First-principles data

3C-SiC in F4̄3m, interstitial Mg, q = +2, defect density 1×10²⁰ cm⁻³, RTA at 300 K, without phonon-carrier scattering / PBEsol (partly with r2SCAN force constants) + T-matrix and Boltzmann transport (remark: the same calculation in r2SCAN missed its lab check on dopants that give free carriers; the defect's scattering is probably a little low; may not be converged in the phonon mesh) / phonon frequency (below which 50% of the heat is carried): 3.4 THz / phonon mean free path (below which 50% of the heat is carried): 950 nm